First-principles data

PBEsol on r2SCAN geometries run on NbB2 (P6/mmm), Ca migration by the vacancy mechanism, on Nb's site, paired with a vacancy of Nb (remark: not checked against measurements) finished: binding energy of the solute–vacancy pair (positive values mean binding) = 0.02 eV
RPBE on r2SCAN geometries run on Al3Ru2 (No. 139), iridium diffusion by exchange with a vacancy, occupying the Ru lattice site, associated with a missing Ru atom (remark: not checked against measurements) finished: binding energy of the solute–vacancy pair (positive values mean binding) = 0.08 eV
optB86b-vdW on r2SCAN geometries run on MoC (P-6m2), Ge migration by the vacancy mechanism, on C's site, paired with a vacancy of C (remark: not checked against measurements) finished: binding energy of the solute–vacancy pair (positive values mean binding) = 0.21 eV
optB86b-vdW on r2SCAN geometries run on rhodium monosilicide (No. 62), germanium diffusion by exchange with a vacancy, substitutional on the Si site, paired with a Si vacancy, b < a < c setting (remark: not checked against measurements) finished: binding energy of the solute–vacancy pair (positive values mean binding) = 0.09 eV
optB86b-vdW on r2SCAN geometries run on AlTa2C (No. 194), osmium diffusion by exchange with a vacancy, occupying the Al lattice site, associated with a missing Al atom (remark: not checked against measurements; the host rearranges differently round the pair and the lone vacancy) finished: binding energy of the solute–vacancy pair (positive values mean binding) = 0.05 eV
optB86b-vdW on r2SCAN geometries run on AlTi2N (No. 194), palladium diffusion by exchange with a vacancy, occupying the Al lattice site, associated with a missing Al atom (remark: not checked against measurements) finished: binding energy of the solute–vacancy pair (positive values mean binding) = -0.05 eV
optB86b-vdW on r2SCAN geometries run on IrSi (Pnma), Ag migration by the vacancy mechanism, on Si's site, paired with a vacancy of Si, axes b < a < c (remark: not checked against measurements) finished: binding energy of the solute–vacancy pair (positive values mean binding) = 0.47 eV
optB86b-vdW on r2SCAN geometries run on Al3Ni2 (No. 164), cobalt diffusion by exchange with a vacancy, occupying the Al lattice site, associated with a missing Al atom (remark: not checked against measurements; the host rearranges differently round the pair and the lone vacancy; in the lowest pair an atom of Ni has filled the Al vacancy and left its own site empty) finished: binding energy of the solute–vacancy pair (positive values mean binding) = 0.43 eV
PBEsol on r2SCAN geometries run on tantalum(III) nitride (No. 187), sodium diffusion by exchange with a vacancy, occupying the Ta lattice site, associated with a missing Ta atom (remark: not checked against measurements; a structure wasn't relaxed in its final electronic state) finished: binding energy of the solute–vacancy pair (positive values mean binding) = 0.84 eV
optB86b-vdW on r2SCAN geometries run on vanadium aluminium carbide (No. 194), beryllium diffusion by exchange with a vacancy, occupying the Al lattice site, associated with a missing Al atom (remark: not checked against measurements) finished: binding energy of the solute–vacancy pair (positive values mean binding) = -0.07 eV
DFT-r2SCAN run on ruthenium monosilicide (No. 221), silver diffusion by exchange with a vacancy, occupying the Ru lattice site, associated with a missing Ru atom (remark: not checked against measurements; may not be converged with the cell's size) finished: binding energy of the solute–vacancy pair (positive values mean binding) = 0.36 eV
DFT-r2SCAN run on titanium monosilicide (No. 62), tungsten diffusion by exchange with a vacancy, substituting for Ti, with an Ti vacancy partner, cell setting b < c < a (remark: not checked against measurements) finished: binding energy of the solute–vacancy pair (positive values mean binding) = 0.29 eV